{"compound": "hexagonal Ho3CuSiS7", "space_group": "P6_3", "method": "r²SCAN", "frequency of the strongest IR mode [cm⁻¹]": 259, "absolute infrared intensity of the most intense band [km/mol]": 1172, "total IR intensity [km/mol]": 4922, "ωLO,max [cm⁻¹]": 574}
{"compound": "Ba3Sr3As4P2", "space_group": "P-62m", "method": "r²SCAN+rVV10 and r²SCAN", "frequency of the strongest IR mode [cm⁻¹]": 199, "absolute infrared intensity of the most intense band [km/mol]": 729, "total IR intensity [km/mol]": 2466, "ωLO,max [cm⁻¹]": 224}
{"compound": "BaCd2P2", "space_group": "P-3m1", "method": "r²SCAN+rVV10 and r²SCAN", "frequency of the strongest IR mode [cm⁻¹]": 222, "absolute infrared intensity of the most intense band [km/mol]": 1635, "total IR intensity [km/mol]": 2563, "ωLO,max [cm⁻¹]": 284}
{"compound": "orthorhombic TlCuHfS3", "space_group": "Cmcm", "method": "r²SCAN", "frequency of the strongest IR mode [cm⁻¹]": 145, "absolute infrared intensity of the most intense band [km/mol]": 1114, "total IR intensity [km/mol]": 3007, "ωLO,max [cm⁻¹]": 323}
{"compound": "scheelite GdNbO4", "method": "r²SCAN and HSE06", "frequency of the strongest IR mode [cm⁻¹]": 642, "absolute infrared intensity of the most intense band [km/mol]": 3190, "total IR intensity [km/mol]": 6434, "ωLO,max [cm⁻¹]": 840}
{"compound": "monoclinic Ba2CaSnSe4", "space_group": "P2/m", "method": "r²SCAN+rVV10 and r²SCAN", "frequency of the strongest IR mode [cm⁻¹]": 110, "absolute infrared intensity of the most intense band [km/mol]": 443, "total IR intensity [km/mol]": 2287, "ωLO,max [cm⁻¹]": 213}
{"compound": "orthorhombic CsHoCoSe3", "space_group": "Cmcm", "method": "r²SCAN+rVV10 and PBEsol+U", "frequency of the strongest IR mode [cm⁻¹]": 136, "absolute infrared intensity of the most intense band [km/mol]": 257, "total IR intensity [km/mol]": 958, "ωLO,max [cm⁻¹]": 255}
{"compound": "hexagonal W2SeS3", "space_group": "P-6m2", "method": "r²SCAN+rVV10 and r²SCAN", "frequency of the strongest IR mode [cm⁻¹]": 253, "absolute infrared intensity of the most intense band [km/mol]": 15.9, "total IR intensity [km/mol]": 30.5, "ωLO,max [cm⁻¹]": 437}
{"compound": "monoclinic C8H10K2N2Zn", "space_group": "C2/c", "method": "r²SCAN+rVV10 and r²SCAN", "frequency of the strongest IR mode [cm⁻¹]": 329, "absolute infrared intensity of the most intense band [km/mol]": 401, "total IR intensity [km/mol]": 4083, "ωLO,max [cm⁻¹]": 3531}
{"compound": "tetragonal FeGa2Se4", "space_group": "P-42m", "method": "r²SCAN and PBEsol+U", "frequency of the strongest IR mode [cm⁻¹]": 217, "absolute infrared intensity of the most intense band [km/mol]": 456, "total IR intensity [km/mol]": 1193, "ωLO,max [cm⁻¹]": 289}
{"compound": "α-Ca(BH4)2", "space_group": "Fddd", "method": "r²SCAN", "frequency of the strongest IR mode [cm⁻¹]": 2447, "absolute infrared intensity of the most intense band [km/mol]": 918, "total IR intensity [km/mol]": 4195, "ωLO,max [cm⁻¹]": 2482}
{"compound": "orthorhombic BiGaSe3", "space_group": "Ama2", "method": "r²SCAN+rVV10 and r²SCAN", "frequency of the strongest IR mode [cm⁻¹]": 136, "absolute infrared intensity of the most intense band [km/mol]": 266, "total IR intensity [km/mol]": 1239, "ωLO,max [cm⁻¹]": 291}
{"compound": "monoclinic Ba2GeP2", "space_group": "P2_1/c", "method": "r²SCAN+rVV10 and r²SCAN", "frequency of the strongest IR mode [cm⁻¹]": 368, "absolute infrared intensity of the most intense band [km/mol]": 479, "total IR intensity [km/mol]": 2074, "ωLO,max [cm⁻¹]": 392}
{"compound": "beta-Cu2HgI4", "method": "r²SCAN+rVV10 and r²SCAN", "frequency of the strongest IR mode [cm⁻¹]": 115, "absolute infrared intensity of the most intense band [km/mol]": 180, "total IR intensity [km/mol]": 351, "ωLO,max [cm⁻¹]": 142}
{"compound": "hexagonal Ca6NiN5", "space_group": "P6_3/mcm", "method": "r²SCAN and HSE06", "frequency of the strongest IR mode [cm⁻¹]": 636, "absolute infrared intensity of the most intense band [km/mol]": 2648, "total IR intensity [km/mol]": 10259, "ωLO,max [cm⁻¹]": 695}
{"compound": "Sr2LaNbN4", "space_group": "Pmn21", "method": "r²SCAN", "frequency of the strongest IR mode [cm⁻¹]": 539, "absolute infrared intensity of the most intense band [km/mol]": 2698, "total IR intensity [km/mol]": 9637, "ωLO,max [cm⁻¹]": 772}
{"compound": "tetragonal Sr(AsF6)2", "space_group": "I-42d", "method": "r²SCAN", "frequency of the strongest IR mode [cm⁻¹]": 621, "absolute infrared intensity of the most intense band [km/mol]": 863, "total IR intensity [km/mol]": 2903, "ωLO,max [cm⁻¹]": 765}
{"compound": "triclinic SrCaAs2O7", "space_group": "P-1", "method": "r²SCAN", "frequency of the strongest IR mode [cm⁻¹]": 750, "absolute infrared intensity of the most intense band [km/mol]": 723, "total IR intensity [km/mol]": 5727, "ωLO,max [cm⁻¹]": 954}
{"compound": "monoclinic Bi3MnO7", "space_group": "Pm", "method": "r²SCAN+U and HSE06", "frequency of the strongest IR mode [cm⁻¹]": 345, "absolute infrared intensity of the most intense band [km/mol]": 1357, "total IR intensity [km/mol]": 13108, "ωLO,max [cm⁻¹]": 671}
{"compound": "monoclinic HgCdTe2", "space_group": "Cm", "method": "r²SCAN+rVV10 and r²SCAN", "frequency of the strongest IR mode [cm⁻¹]": 123, "absolute infrared intensity of the most intense band [km/mol]": 135, "total IR intensity [km/mol]": 564, "ωLO,max [cm⁻¹]": 158}
{"compound": "CrSiS3", "space_group": "R-3", "method": "r²SCAN+rVV10 and HSE06", "frequency of the strongest IR mode [cm⁻¹]": 538, "absolute infrared intensity of the most intense band [km/mol]": 824, "total IR intensity [km/mol]": 1384, "ωLO,max [cm⁻¹]": 565}
{"compound": "orthorhombic MoP2O8", "space_group": "P2_12_12", "method": "r²SCAN+rVV10 and r²SCAN", "frequency of the strongest IR mode [cm⁻¹]": 1058, "absolute infrared intensity of the most intense band [km/mol]": 2338, "total IR intensity [km/mol]": 9284, "ωLO,max [cm⁻¹]": 1363}
{"compound": "orthorhombic NaClO4", "space_group": "Cmcm", "method": "r²SCAN", "frequency of the strongest IR mode [cm⁻¹]": 1103, "absolute infrared intensity of the most intense band [km/mol]": 637, "total IR intensity [km/mol]": 2170, "ωLO,max [cm⁻¹]": 1207}
{"compound": "orthorhombic GaPSe2S2", "space_group": "P222", "method": "r²SCAN+rVV10 and r²SCAN", "frequency of the strongest IR mode [cm⁻¹]": 264, "absolute infrared intensity of the most intense band [km/mol]": 289, "total IR intensity [km/mol]": 1491, "ωLO,max [cm⁻¹]": 562}